With optB86b-vdW, we obtain for a two-dimensional crystal of W2MoS3Se3 in Cm, #8 (1 layer) (remark: doubtful) an electron affinity χ of 4.00 eV.